Calculated properties

Calculations on the (10-10) surface of Pt2Si3 (P63/mmc) (ending in half a plane of Si over PtSi) with r2SCAN yield a surface energy per unit area of 1.14 J/m^2.
With r2SCAN+rVV10, we obtain for the C5H6O6U (011) surface (P2_1/c) (O termination above a half-occupied layer of O and H) a surface energy per unit area of 0.50 J/m^2.
Calculations on the (001) surface of BaCa4Cu2N4 (P4/ncc) (ending in 4 Ca over 4 N) with r2SCAN yield a surface energy per unit area of 0.82 J/m^2.
Calculations on the (111) surface of ScRh3 (Pm-3m) (ending in ScRh3 over ScRh3) with r2SCAN yield a surface energy per unit area of 1.99 J/m^2.
With r2SCAN, we obtain for the B2 Co9 Si4 (100) surface (I-42m) (2 Co termination above 2 Si) a surface energy per unit area of 2.67 J/m^2.
Calculations on the (01-12) surface of L11 PtAg (R-3m) (ending in PtAg over PtAg) with r2SCAN yield a surface energy per unit area of 1.30 J/m^2.
Calculations on the (100) surface of AgFe2Mo3O12 (P-1) (ending in O over O and Ag) with r2SCAN+U yield a surface energy per unit area of 0.39 J/m^2.
Calculations on the monoclinic KGdW2O8 (11-1) surface (O termination above K) with r2SCAN yield a surface energy per unit area of 0.61 J/m^2.
Calculations on the Cu1 Er1 Sn1 (21-30) surface (P6_3/mmc) (a half-occupied layer of Er termination above CuSn) with r2SCAN yield a surface energy per unit area of 1.42 J/m^2.
With r2SCAN, we obtain for the rhombohedral GaF3 (11-20) surface (2 F termination above F) a surface energy per unit area of 0.86 J/m^2.
With r2SCAN, we obtain for the (11-22) surface of NiAs-type FeSb (P63/mmc) (ending in half a plane of Fe over Sb, Fe and Sb) a surface energy per unit area of 0.65 J/m^2.
Calculations on the Mg1 Zn3 Zr1 (021) surface (Cmcm) (a half-occupied layer of Zn termination above Mg) with r2SCAN yield a surface energy per unit area of 1.54 J/m^2.